Calculated properties

At the HSE06 level, Hf on Al's site next to Li on Al's site in wurtzite AlN (P63mc) (charge 0, spin 1/2, about C1 symmetry, nucleus: Li with 4 N at 1.92 to 2.26 Å, part of the defect, 2.26 Å from the atom with the most spin) shows a contact hyperfine coupling to the lithium-7 nucleus of -2.39 MHz, an axial component b of the ⁷Li hyperfine tensor (A∥ = A$_{iso}$ + 2b) of 3.45 MHz, a C$_Q$(⁷Li) of -0.31 MHz, a nuclear quadrupole coupling asymmetry η of 0.77, a Voronoi atomic spin population ρ of 0.033 electrons and a spin-up minus spin-down p occupation in the atom's PAW sphere of 0.003 electrons.
At the PBEsol on HSE06 geometries level, Li on Ga's site in zinc-blende GaP (F-43m) (charge -1, spin 1/2, about C3v symmetry, nucleus: Li with 4 P at 2.33 to 2.54 Å, part of the defect, 2.54 Å from the atom with the most spin) shows a contact hyperfine coupling to the lithium-7 nucleus of -1.44 MHz, an axial component b of the ⁷Li hyperfine tensor (A∥ = A$_{iso}$ + 2b) of 1.24 MHz, a C$_Q$(⁷Li) of -0.11 MHz and a Voronoi atomic spin population ρ of 0.039 electrons.
At the DD-PBE0 on HSE06 geometries level, B on Mg's site next to Li on Mg's site in MgO (Fm-3m) (charge +1, spin 1/2, about Cs symmetry, nucleus: Li with 6 O at 1.99 to 2.26 Å and 1 B at 2.44 Å, part of the defect, 3.85 Å from the atom with the most spin) (remark: HSE06, which gave the structure, may spread the hole too far) shows a contact hyperfine coupling to the lithium-7 nucleus of -0.10 MHz, an axial component b of the ⁷Li hyperfine tensor (A∥ = A$_{iso}$ + 2b) of 0.48 MHz, a C$_Q$(⁷Li) of -0.08 MHz and a Voronoi atomic spin population ρ of 0.000 electrons.
According to DD-PBE0 on HSE06 geometries, the Li$_\text{Zn}$-F$_\text{i}$ complex in InGaZnO$_4$ (P2/m, monoclinic) (Ga and Zn ordered in rows, charge -1, spin 1/2, about C1 symmetry, nucleus: Li with 1 F at 1.80 Å and 3 O at 1.96 to 2.00 Å, part of the defect, 2.68 Å from the atom with the most spin) has a contact hyperfine coupling to the lithium-7 nucleus of -0.80 MHz, an axial component b of the ⁷Li hyperfine tensor (A∥ = A$_{iso}$ + 2b) of 1.23 MHz, a C$_Q$(⁷Li) of -0.20 MHz and a Voronoi atomic spin population ρ of -0.001 electrons.
According to r2SCAN on HSE06 geometries, Ga on Si's site next to interstitial Li in alpha-quartz SiO2 (P3221) (charge -1, spin 1/2, about C1 symmetry, nucleus: Li with 4 O at 1.80 to 2.05 Å and 1 Si at 2.63 Å, part of the defect, 2.74 Å from the atom with the most spin) (remark: this charge is never the stable one) has a contact hyperfine coupling to the lithium-7 nucleus of 1.57 MHz, an axial component b of the ⁷Li hyperfine tensor (A∥ = A$_{iso}$ + 2b) of 0.87 MHz, a C$_Q$(⁷Li) of -0.21 MHz and a Voronoi atomic spin population ρ of 0.005 electrons.
According to HSE06, the Mn$_\text{Ga}$-Li$_\text{i}$ complex in hexagonal GaN (charge +1, spin 2, about C1 symmetry, nucleus: Li with 3 N at 1.93 to 1.97 Å, 5 Ga at 2.33 to 2.44 Å and 1 Mn at 2.35 Å, part of the defect, 2.35 Å from the atom with the most spin) has a contact hyperfine coupling to the lithium-7 nucleus of 1.34 MHz, an axial component b of the ⁷Li hyperfine tensor (A∥ = A$_{iso}$ + 2b) of 2.36 MHz, a C$_Q$(⁷Li) of -0.17 MHz, a Voronoi atomic spin population ρ of 0.023 electrons, a N$_s$↑ − N$_s$↓ in the atom's PAW sphere of 0.001 electrons and a spin-up minus spin-down p occupation in the atom's PAW sphere of 0.002 electrons.
At the DD-PBE0 on HSE06 geometries level, Al on Ga's site next to Li on Ga's site in β-Ga2O3 (C2/m) (charge +1, spin 3/2, on the Ga site with 4 O at a mean 1.84 Å and the Ga site with 6 O at a mean 2.00 Å, about C1 symmetry, nucleus: Li with 4 O at 1.82 to 1.94 Å, part of the defect, 1.94 Å from the atom with the most spin) (remark: the ground state is unsure) shows a contact hyperfine coupling to the lithium-7 nucleus of -3.31 MHz, an axial component b of the ⁷Li hyperfine tensor (A∥ = A$_{iso}$ + 2b) of -0.62 MHz, a C$_Q$(⁷Li) of 0.18 MHz and a Voronoi atomic spin population ρ of -0.008 electrons.
According to PBEsol on HSE06 geometries, the N$_\text{O}$-Li$_\text{i}$ complex in m-HfO$_2$ (charge +1, spin 1/2, on the O site with 3 Hf at a mean 2.08 Å, about C1 symmetry, nucleus: Li with 4 O at 1.81 to 2.27 Å, 1 N at 2.11 Å and 3 Hf at 2.46 to 2.75 Å, part of the defect, 2.11 Å from the atom with the most spin) (remark: this charge is never the stable one) has a contact hyperfine coupling to the lithium-7 nucleus of -1.34 MHz, an axial component b of the ⁷Li hyperfine tensor (A∥ = A$_{iso}$ + 2b) of 2.04 MHz, a C$_Q$(⁷Li) of 0.22 MHz and a Voronoi atomic spin population ρ of 0.002 electrons.